| Crystal | Symmetry | System | Theory | Volume per atom [Å3/atom] |
|---|---|---|---|---|
| Ge₂O₈TiZr | Imm2 | - | PBEsol | 10.5 |
| GaN₃Sc₂ | I4/mmm | -1% biaxial strain parallel to (001) | HSE06 | 10.7 |